Simulation summary

| crystal | symmetry | case | functional | remark | result |
|---|---|---|---|---|---|
| α-Al2O3 | R-3c | Ce on Al's site | hybrid DFT (HSE06) | not checked against measurements | ZPL of the conduction-band-to-defect transition (initial charge state +1) 4.27 eV; dFC (electron capture, initial charge state +1) 1.15 eV; ⟨ħω⟩ (e⁻ capture, initial q = +1) 96 meV; lower bound on the HR factor for electron capture at charge +1 12.0; classical NMP barrier (e⁻ capture, initial charge state +1) 2.11 eV; Eem (radiative e⁻ capture, initial charge +1) 3.11 eV |
| beta-Si3N4 | P63/m | Mn dopant on a Si site | DD-RSH-CAM | this method missed its lab check on levels | ZPL of the conduction-band-to-defect transition (initial charge state -1) 3.86 eV; dFC (electron capture, initial charge state -1) 0.90 eV; ⟨ħω⟩ (e⁻ capture, initial q = -1) 111 meV; lower bound on the HR factor for electron capture at charge -1 8.1; classical NMP barrier (e⁻ capture, initial charge state -1) 2.45 eV; Eem (radiative e⁻ capture, initial charge -1) 2.96 eV |
| alpha-AlF3 | R-3c | Fe dopant on an Al site | r2SCAN with HSE06 band edges | this method missed its lab check on levels | zero-phonon transition energy for hole capture by the q = -1 defect 6.83 eV; structural relaxation energy after a defect of charge -1 captures a hole 1.53 eV; average vibrational quantum for hole capture by a center of charge -1 77 meV; lower bound on the electron–phonon coupling strength (Huang–Rhys S) for hole capture at defect charge -1 19.8; classical barrier for nonradiative hole capture in charge state -1 4.61 eV; free-to-bound emission linewidth at 300 K (hole capture in charge state -1) 0.85 eV |
| hafnium zirconium oxide (HfZrO4) | Cmmm | Ge dopant on a Hf site | DD-RSH-CAM | - | ZPL of the conduction-band-to-defect transition (initial charge state +1) 4.97 eV; dFC (electron capture, initial charge state +1) 1.64 eV; ⟨ħω⟩ (e⁻ capture, initial q = +1) 52 meV; lower bound on the HR factor for electron capture at charge +1 31.6; classical NMP barrier (e⁻ capture, initial charge state +1) 1.69 eV; Eem (radiative e⁻ capture, initial charge +1) 3.33 eV |